{"compound": "Sr5BiNi2O10", "space_group": "I4/mmm", "method": "r2SCAN+U", "mean Bader charge (Sr) [e]": 1.58, "mean Bader charge (Bi) [e]": 1.74, "mean Bader charge (Ni) [e]": 1.45, "mean Bader charge (O) [e]": -1.25}
{"compound": "Sc2Ba2Sb2As", "space_group": "I4/mmm, tetragonal", "method": "r2SCAN+rVV10", "colour CIELAB (L*)": 68, "colour CIELAB (a*)": 0.00, "colour CIELAB (b*)": -3, "colour CIELAB (C*)": 3}
{"compound": "Pd2MnSc3", "space_group": "Pmmm, orthorhombic", "method": "DFT (r2SCAN)", "field gradient Vzz (Mn) [×10²¹ V/m²]": -3.29, "field gradient's asymmetry (Mn)": 0.76, "quadrupole coupling size (Mn) [MHz]": 26.3, "highest NQR line (Mn) [MHz]": 7.23, "field gradient Vzz (Pd) [×10²¹ V/m²]": -3.00, "field gradient's asymmetry (Pd)": 0.16}
{"compound": "In6La5Ba", "space_group": "P2/m, monoclinic", "method": "DFT (r2SCAN)", "mean Bader basin volume (Ba) [Å³]": 28.4, "mean Bader basin volume (La) [Å³]": 26.9, "mean Bader basin volume (In) [Å³]": 36.4}